Calculated properties

Na2O (P42/mnm)
functional: MACE-MPA-0 (machine-learned potential)
elastic stiffness c44: 22.35 GPa
Poisson's ratio ν<sub>H</sub> in the Hill approximation: 0.298

Al1 Co1 Ru1 W1 (Pmmm, #47)
functional: HSEsol
remark: without LO-TO splitting
top zone-centre optical mode: 362 cm⁻¹